Computed values

tetragonal PtRu₂Sc₃ in P4/mmm / WC (remark: doubtful: it includes the strain energy of another functional's geometry) / E_form -0.9 eV per atom
hexagonal Ti₂GeN in P6₃/mmc / r2SCAN+SOC / DOS near EF (about ±0.2 eV) 0.505 states/eV per atom
monoclinic SnNiNa₂O₄ in P2/m, spins parallel / HSE / maximum spin magnetic moment on a single atom 1.705 μ_B
TaNb3N4 in Cm / GGA-PBEsol / E_form -1.3 eV per atom
trigonal Au₃PdNaC₆N₆ in P312, at 4 GPa / GGA-PBEsol / V/N 14 Å³ per atom
tetragonal NaCsBr₂ in P4/nmm, +0.75% biaxial strain in the (001) plane / r²SCAN (remark: doubtful: the cell isn't fully relaxed) / orientationally averaged effective hole mass (harmonic average) 1.395 m₀ / strain energy Es 0.575 meV per atom / mean in-plane stress σ∥ (positive = tensile) 0.307 GPa
cubic InSc₃O in Pm3̄m, +0.5% uniaxial strain along [111] / OFR2 / V/N 17 Å³ per atom
monoclinic Cr₅CsSe₈ in C2/m / r²SCAN / net magnetization 1.1 μB/atom
rhombohedral VZrRuN₂ in R3m, on the lattice of RuZrNbN2 / GGA-PBEsol / net magnetization 0.2 μB/atom
tetragonal PbNi₅As in P4/mmm / GGA-PBEsol / computed bandgap 0.0 eV
hexagonal GaNaAsH in P6₃mc / HSE / V/N 19 Å³ per atom
trigonal Ta₃Ti₄Nb₂ in P3̄m1 / GGA-PBEsol / ρ 9.983 g cm⁻³ / average distance from each atom to its closest neighbor 2.763 Å / a-axis lattice constant 4.588 Å / unit-cell parameter c 8.395 Å / average Ta-site bond length (first coordination sphere) 2.962 Å
rhombohedral GaFe₃Mg₂ in R3̄m / LDA / DOS near EF (about ±0.2 eV) 0.979 states/eV per atom / spin polarisation in the vicinity of the Fermi level -43.11 % / maximum spin magnetic moment on a single atom 2.060 μ_B
Ta in Im-3m, -0.5% biaxial strain in the (111) plane / r²SCAN / a-axis lattice constant 3.299 Å / ρ 16.73 g cm⁻³ / average distance from each atom to its closest neighbor 2.851 Å / distance from tantalum to the closest atom in its first coordination shell 2.851 Å / d_max from Ta to its first coordination shell 2.877 Å / εzz (z normal to the (111) plane) 0.520 %; vs experiment: unstrained Ta (bcc, Im-3m): a = 3.3 Å (bulk); unstrained Ta (cubic, Im-3m): density 16.6 g/cm³
triclinic C₁₆H₁₂N₈Te₂ in P1̄ / HSE06+D3 / V/N 12 Å³ per atom
trigonal GaInP₂ in P3m1, +1.5% biaxial strain in the (0001) plane / r²SCAN / a-axis lattice constant 4.061 Å / unit-cell parameter c 6.580 Å / ρ 4.357 g cm⁻³ / average distance from each atom to its closest neighbor 2.427 Å / distance from indium to the closest atom in its first coordination shell 2.520 Å / d_max from In to its first coordination shell 2.562 Å
C3Br6 in P-1 / SOGGA (remark: doubtful) / orientationally averaged effective hole mass (harmonic average) 2.298 m₀
TiVFeCo in F-43m, +1.6% biaxial strain in the (001) plane / rVV10 / DOS near EF (about ±0.2 eV) 0.970 states/eV per atom / average electron speed at the Fermi level 2.236 10⁵ m/s / spin polarisation in the vicinity of the Fermi level 63.11 % / maximum spin magnetic moment on a single atom 1.095 μ_B
tetragonal Mn₅C₃ in I4/mcm, on the lattice of Mn5B3 / r²SCAN (remark: doubtful: a control may not isolate what it is meant to, or may not be quite as described) / C44 83.34 GPa / maximum spin magnetic moment on a single atom 2.597 μ_B
rhombohedral Cu₃Mn₃Se₈ in R3̄m, spins parallel / TASK / net magnetization 0.6 μB/atom
Hf3Ga3Al2 in Pmmm, on the lattice of Ti3Ga3Al2 / HSE / computed bandgap 0.0 eV
trigonal Ni₂Cu₂LuLa in P3̄m1 / PET-OMat-S (machine-learned potential) / C44 22.00 GPa / isotropic Poisson ratio (VRH) 0.403 / speed of sound (longitudinal, polycrystalline) 3.515 km/s / isotropic aggregate VS 1.416 km/s / θD from elastic constants 181.1 K
chalcopyrite InAgSe₂ in I4̄2d / GGA-PBEsol / E_form -0.4 eV per atom; vs experiment: formation enthalpy -241.8 kJ/mol
ReSn3S6Se2 in Pm / r2SCAN+rVV10 / DOS near EF (about ±0.4 eV) 0.220 states/eV per atom / spin polarisation in the vicinity of the Fermi level 22.06 % / maximum spin magnetic moment on a single atom 1.253 μ_B
orthorhombic C₂Cl₄N₃P in Cmcm / r2SCAN+rVV10 / V/N 19 Å³ per atom
tetragonal Ga₅Cr₂Ti in I4/mmm / PET-OMat-S (machine-learned potential) (remark: not the ground state) / E_form -0.1 eV per atom
hexagonal ZnV₄C₂As in P6̄m2 / GGA-PBEsol / minimum optical phonon frequency ω_min at the Γ point (imaginary modes negative) 103.6 cm⁻¹
trigonal In₂AuPd in P3̄m1 / MACE-MPA-0 (machine-learned potential) / polycrystalline shear modulus in the Voigt-Reuss-Hill approximation 13.74 GPa / Young's modulus (Voigt–Reuss–Hill average) 38.80 GPa / C11 76.68 GPa / C12 69.82 GPa / C13 58.67 GPa / C33 149.3 GPa
tetragonal MnN in I4/mmm, -2% biaxial strain in the (100) plane / PBEsol+DMFT / largest persistent d-electron local moment in the paramagnet 3.022 μ_B / largest unscreened (instantaneous) d-shell local moment 3.326 μ_B
monoclinic C₂H₃AgClN in P2₁/m, at 1.5 GPa / HSE06+BSE / binding energy E_bind of the lowest momentum-direct exciton 1.152 eV / first bright exciton energy EX 3.305 eV / refractive index n at 589 nm with electron-hole interaction 1.998
tetragonal CoTaSc in P4/nbm / MACE-MPA-0 (machine-learned potential) / bulk modulus B0 128 GPa
hexagonal AgCuGa₂O₄ in P6̄m2 / evGW0@r2SCAN / computed bandgap 1.6 eV